When adsorbed WOCl4 on tetragonal WSi2(112) (Si termination, Si precoverage 14.5 nm⁻²) (surface cell area 1.24 nm²) is calculated with rev-vdW-DF2 (remark: this method missed its lab check on clean surfaces; the surface itself rearranges; the layer rearranges into a lower form than its reference; an adsorbed state may be short-lived; the search may have missed a lower arrangement of the layer; the clean surface was searched harder than the layer), the change in adsorption energy from the clean surface (positive if weaker) is 0.39 eV.

We ran TASK on Mo_Si near the a-SiO2/monolayer MoS2 interface (at a depth of 3.1 Å in amorphous SiO2 from interface 2, 4-fold coordinated by O) (remark: one site in one model; includes a wider rearrangement of the stack; the same calculation in HSE06 missed its lab check) and found that its transition level above valence band of monolayer MoS2 (+1/0) is 0.26 eV.

We ran HSE06 on the Si-Ti pair (Si_Hf–Ti_Hf) in polar orthorhombic hafnium dioxide [Pca21] (minimum-energy configuration at every charge state) (remark: the spin is unsure; the supercell may bias an open shell's anisotropy; its two charges lie on unlike sites or axes; not checked against measurements) and found that its transition level above the valence band top at a hydrostatic volume change of -1.5% (-1/-2) is 5.279 eV, its transition level above the valence band top at a hydrostatic volume change of +1.5% (-1/-2) is 4.940 eV, its transition level above the valence band top at -2% biaxial strain in the (001) plane (-1/-2) is 5.297 eV, its transition level above the valence band top at +2% biaxial strain in the (001) plane (-1/-2) is 4.972 eV, its transition level above the valence band top at -1% strain under uniaxial stress along [100] (-1/-2) is 5.023 eV and its transition level above the valence band top at +1% strain under uniaxial stress along [100] (-1/-2) is 5.200 eV.

When a normal Si-Si bond with an extra O atom near the interface of SiO2 on the (001) face of Si0.75Ge0.25 strained to Si (in the Si0.75Ge0.25, 1.6 Å away from interface 1) is calculated with HISS (remark: one site in one model; not checked against measurements), the passivation reaction energy (negative if exothermic) exchanging atoms with O2 molecules (Fermi level at mid-gap of Si0.75Ge0.25) is -4.63 eV and the passivation reaction energy (negative if exothermic) from H2O, releasing H2 (Fermi level at mid-gap of Si0.75Ge0.25) is -1.87 eV.